DFT results

Within DFT-PBE, a (110) slab of TaV4 (parent-cubic {321} orientation, with a thickness of about 8 Å) is found to have an electronic density of states near the Fermi level (within about 0.2 eV) of 1.470 states/eV per atom.

The (100) surface of WPtNi (Imm2) (thickness t = 5.4 Å) was studied in DFT-PBE, where its electronic density of states near the Fermi level (within about 0.2 eV) equals 0.685 states/eV per atom.